| formula | space group | theory | remark | result |
|---|---|---|---|---|
| TiAuAl | P-6m2 | EAM (force field) | doubtful: it relaxed to a cell whose proportions differ from the given one's by over 8% | Hill-averaged shear modulus G_H 22.94 GPa; Young's modulus (Voigt–Reuss–Hill average) 63.97 GPa; stiffness matrix element C11 144.1 GPa; stiffness matrix element C12 87.43 GPa; stiffness matrix element C13 65.27 GPa; stiffness matrix element C33 183.1 GPa |
| Y2PdAg | Fm-3m | PET-OMAD-S (machine-learned potential) | - | Hill-averaged shear modulus G_H 29.70 GPa; Young's modulus (Voigt–Reuss–Hill average) 79.63 GPa; stiffness matrix element C11 117.1 GPa; stiffness matrix element C12 66.24 GPa; stiffness matrix element C44 32.94 GPa; Poisson's ratio (Voigt–Reuss–Hill average) 0.341 |
| antiperovskite Ba3SnO | Pm-3m | DFT-PBEsol | - | Hill-averaged shear modulus G_H 28.05 GPa; Young's modulus (Voigt–Reuss–Hill average) 68.53 GPa; stiffness matrix element C11 79.28 GPa; stiffness matrix element C12 21.92 GPa; stiffness matrix element C44 27.63 GPa; Poisson's ratio (Voigt–Reuss–Hill average) 0.222 |
| Sc2Au2Zn3 | C2/m | PET-OMAD-S (machine-learned potential) | - | Hill-averaged shear modulus G_H 39.98 GPa; Young's modulus (Voigt–Reuss–Hill average) 106.4 GPa; Poisson's ratio (Voigt–Reuss–Hill average) 0.330; aggregate compressional wave velocity V_P 4.096 km s⁻¹; transverse wave speed c_T in a polycrystalline solid 2.063 km s⁻¹; elastic-constant Debye temperature T_D 267.0 K |